monoclinic Hf2Ti2GeSi7 (C2) by DFT (PBEsol) => electronic DOS in a window of about ±0.4 eV centered on the Fermi energy 0.333 states/eV per atom
YRhPtSi2 (P4/nmm), neutral Pt-on-Y antisite, 40-atom cell, from the pure elements by HSE06 hybrid DFT (remark: doubtful: it includes the strain energy of another functional's geometry) => formation enthalpy 3.85 eV
Ag2CuSnSe4 (I-42m) by r2SCAN meta-GGA => mean atomic volume 25.4 Å³ per atom
monoclinic CaPd6In6 (C2/m), point defect Va_{In}^{×} (14-fold site), 26 atoms per supercell by BEEF-vdW => electronic DOS in a window of about ±0.4 eV centered on the Fermi energy 0.471 states/eV per atom
Y3AgZn2 (P4/mmm), (110) surface, 10.0 Å film by HSE06 hybrid DFT => WF 3.46 eV
Sc3Co2Pd (P4/mmm), (110) surface, 6.7 Å film by DFT (PBEsol) => surface energy 1.70 J m-2
Zn2GeTe4 (I-42m), (101) surface, 10.6 Å film by DFT (PBEsol) => surface energy 0.30 J m-2
cubic MnAu2Ga (Fm-3m) by DFT-LDA => electronic DOS in a window of about ±0.2 eV centered on the Fermi energy 0.406 states/eV per atom, avg. Fermi velocity vF 7.609 10⁵ m/s, spin polarization near EF -16.15 %, maximum local spin moment 3.630 Bohr magnetons
cubic Mo3Ir (Pm-3n), point defect Hf_{Mo}, with 16.7% hafnium by PBEsol+DMFT => largest screened d-shell local moment in the paramagnetic phase 0.149 Bohr magnetons, maximum instantaneous local moment of a d shell 1.778 Bohr magnetons
tetragonal CaCuO2 (P4/mmm) by DFT-LDA => electronic DOS in a window of about ±0.4 eV centered on the Fermi energy 0.197 states/eV per atom
Pd8TeSe (C2) by PET-OMAD-S (machine-learned potential) => θD from the mean sound velocity 213.6 K
cubic TiTaCr4 (F-43m) by LAK => electronic DOS in a window of about ±0.4 eV centered on the Fermi energy 0.594 states/eV per atom
Pd3Sn4 (R-3m), (10-11) surface, 7.3 Å film by DFT (PBEsol) => surface energy 0.80 J m-2
tetragonal AlB4N5 (I-4), point defect Va_{N}^{×} (3-fold site), 30 atoms per supercell by r2SCAN meta-GGA => total magnetic moment per cell 1 Bohr magnetons, maximum local spin moment 0.243 Bohr magnetons
hexagonal BaPd6Sb4 (P-6m2), point defect Sn_{Sb} (9-fold site), 1/12 substitution by DFT (PBEsol) => electronic DOS in a window of about ±0.4 eV centered on the Fermi energy 0.481 states/eV per atom
orthorhombic Li2TlCl3 (Immm), (010)-oriented surface, 7.7 Å slab by HSE06 hybrid DFT => calculated electronic band gap 4.29 eV
rhombohedral Ca2SCl2 (R-3m) by PBEsol+D3(BJ) (remark: doubtful: it includes the strain energy of another functional's geometry) => ΔEf -2.47 eV per atom
monoclinic Pt2NiCuAl6 (Cm) by DFT (PBEsol) => bulk modulus B 146 GPa
SrAg5In, (100) thin film, thickness ~7 Å, Hg replacing the outermost Ag atoms by DFT (PBEsol) => WF 4.04 eV
monoclinic Cd3O2S (Cc), point defect Zn_{Cd} (next to 3 O), 1/18 substitution by DD-r²SCANH => calculated widest DOS gap near the Fermi level EF 1.456 eV, calculated ε(lowest unoccupied) − ε(highest occupied) 1.456 eV
monoclinic Al2TaNbO8 (Cm), point defect Va_{O}^{×} (site 2 of 8), 36 atoms per supercell by r²SCAN0 (remark: doubtful) => calculated widest DOS gap near the Fermi level EF 3.264 eV
Fe4GaAl5 (P4/mmm), (110) surface, 8.2 Å film by DFT (PBEsol) => surface energy 1.88 J m-2
CuAl5 (Pmmm), (110) surface, 11.2 Å film by DFT-LDA (remark: doubtful) => electronic DOS in a window of about ±0.2 eV centered on the Fermi energy 0.416 states/eV per atom
monoclinic ScVP2O8 (C2/m), point defect Va_{O}^{×} (site 3 of 3), 36-atom supercell, referenced to the pure elements by BLYP (remark: doubtful: it includes the strain energy of another functional's geometry) => formation enthalpy 4.61 eV
tetragonal Ge5C3 (I-42m) by HSE06 hybrid DFT => calculated electronic band gap 0.96 eV
monoclinic SrMg3Cu (P2_1/m), (001)-oriented surface, 13.7 Å slab by r²SCAN+rVV10 => WF 3.77 eV
tetragonal Ru2Al3 (I4/mmm), point defect Mo_{Ru}, 1/10 substitution by r2SCAN meta-GGA => electronic DOS in a window of about ±0.4 eV centered on the Fermi energy 0.288 states/eV per atom
trigonal Al4PAs3 (P3m1), (11-20)-oriented surface, 7.9 Å slab by SCAN+rVV10 => electron affinity (EA) 3.81 eV
tetragonal HfIr5Al4 (P4/mmm), (110)-oriented surface, 6.3 Å slab by BEEF-vdW => WF 4.96 eV
orthorhombic In2Te (Cmcm), (010)-oriented surface, 19.4 Å slab by r2SCAN meta-GGA => mean nearest-neighbour distance 3.032 angstrom, geometric slab thickness excluding atomic radii 17.88 angstrom, closest atom–atom distance 2.951 angstrom
tetragonal Sc4Bi2O (I4/mmm), (100)-oriented surface, 6.4 Å slab by HSE06 hybrid DFT => WF 3.31 eV
Ni5Ga2Sb (I4/mmm), (100) surface, 5.6 Å film by r2SCAN meta-GGA => mean nearest-neighbour distance 2.431 angstrom, geometric slab thickness excluding atomic radii 4.196 angstrom, closest atom–atom distance 2.339 angstrom